Formula, Space group, Method, Elastic Debye temperature θ_D [K]
BiLu2AsO8, C2, DFT-PBEsol, 323.6
Sn2CdMgP4, I-4, DFT-PBEsol, 294.9